Simulation summary

alpha-Na2S2 (P-62m)
functional: r2SCAN meta-GGA
elastic shear modulus: 15.4 GPa
Young modulus: 39.3 GPa
Poisson coefficient: 0.28
D_calc: 2.05 g/cm³
bulk modulus of elasticity: 29.8 GPa
universal elastic anisotropy index: 0.78
observed: density 2.01 g/cm³ (α, Na2O2 type)

ZrCrCuS4 (Imma, No. 74)
functional: r2SCAN meta-GGA
elastic shear modulus: 39.7 GPa
Young modulus: 104 GPa
Poisson coefficient: 0.31
D_calc: 4.22 g/cm³
bulk modulus of elasticity: 89.7 GPa
universal elastic anisotropy index: 0.20

CoAgPO4 (P-1, No. 2)
functional: r2SCAN+U
elastic shear modulus: 34.1 GPa
Young modulus: 91.0 GPa
Poisson coefficient: 0.33
D_calc: 5.30 g/cm³
bulk modulus of elasticity: 79.4 GPa
universal elastic anisotropy index: 1.4

Al4Pd2Ca (P42/mnm, No. 136)
functional: r2SCAN meta-GGA
elastic shear modulus: 25.3 GPa
Young modulus: 70.1 GPa
Poisson coefficient: 0.38
D_calc: 4.86 g/cm³
bulk modulus of elasticity: 98.9 GPa
universal elastic anisotropy index: 1.6

Co2Nb2Mg (P4/mbm, No. 127)
functional: r2SCAN meta-GGA
elastic shear modulus: 69.8 GPa
Young modulus: 181 GPa
Poisson coefficient: 0.29
D_calc: 7.17 g/cm³
bulk modulus of elasticity: 147 GPa
universal elastic anisotropy index: 0.27

V4TiS8 (P63/mmc, No. 194)
functional: r2SCAN meta-GGA
elastic shear modulus: 60.5 GPa
Young modulus: 140 GPa
Poisson coefficient: 0.16
D_calc: 3.90 g/cm³
bulk modulus of elasticity: 67.5 GPa
universal elastic anisotropy index: 0.16

SnSr2Se3 (C2/c, No. 15)
functional: r2SCAN+rVV10
elastic shear modulus: 25.4 GPa
Young modulus: 63.8 GPa
Poisson coefficient: 0.26
D_calc: 4.96 g/cm³
bulk modulus of elasticity: 43.9 GPa
universal elastic anisotropy index: 1.7

C7H10N2 (P21/c, No. 14)
functional: r2SCAN+rVV10
elastic shear modulus: 5.2 GPa
Young modulus: 13.5 GPa
Poisson coefficient: 0.31
D_calc: 1.24 g/cm³
bulk modulus of elasticity: 11.8 GPa
universal elastic anisotropy index: 3.8

Zn4(C2O4)(PO4)2·2H2O (P21/c)
functional: r2SCAN+rVV10
elastic shear modulus: 29.3 GPa
Young modulus: 76.3 GPa
Poisson coefficient: 0.30
D_calc: 3.72 g/cm³
bulk modulus of elasticity: 63.0 GPa
universal elastic anisotropy index: 0.95

SnMgBa2S5 (Cmc21, No. 36)
functional: r2SCAN+rVV10
elastic shear modulus: 20.7 GPa
Young modulus: 53.4 GPa
Poisson coefficient: 0.29
D_calc: 4.12 g/cm³
bulk modulus of elasticity: 40.4 GPa
universal elastic anisotropy index: 0.60

Al2Pt2PdLa (P-3m1, No. 164)
functional: r2SCAN meta-GGA
elastic shear modulus: 41.4 GPa
Young modulus: 112 GPa
Poisson coefficient: 0.35
D_calc: 10.2 g/cm³
bulk modulus of elasticity: 122 GPa
universal elastic anisotropy index: 0.46

Ni5LaAs2 (Immm, No. 71)
functional: r2SCAN meta-GGA
elastic shear modulus: 52.3 GPa
Young modulus: 140 GPa
Poisson coefficient: 0.34
D_calc: 8.27 g/cm³
bulk modulus of elasticity: 140 GPa
universal elastic anisotropy index: 0.77

C6H8MnO4 (C2/c)
functional: r2SCAN+rVV10
elastic shear modulus: 11.1 GPa
Young modulus: 29.6 GPa
Poisson coefficient: 0.33
D_calc: 1.85 g/cm³
bulk modulus of elasticity: 26.5 GPa
universal elastic anisotropy index: 3.5

Al3ScLa12 (P4/mmm, No. 123)
functional: r2SCAN meta-GGA
elastic shear modulus: 21.0 GPa
Young modulus: 52.9 GPa
Poisson coefficient: 0.26
D_calc: 5.86 g/cm³
bulk modulus of elasticity: 36.7 GPa
universal elastic anisotropy index: 0.25

chalcopyrite CuBSe2
functional: r2SCAN meta-GGA
elastic shear modulus: 54.3 GPa
Young modulus: 137 GPa
Poisson coefficient: 0.27
D_calc: 5.71 g/cm³
bulk modulus of elasticity: 97.7 GPa
universal elastic anisotropy index: 0.56

Ga2SbS4 (P4/nnc, No. 126)
functional: r2SCAN meta-GGA
elastic shear modulus: 21.7 GPa
Young modulus: 50.9 GPa
Poisson coefficient: 0.17
D_calc: 3.82 g/cm³
bulk modulus of elasticity: 24.4 GPa
universal elastic anisotropy index: 0.98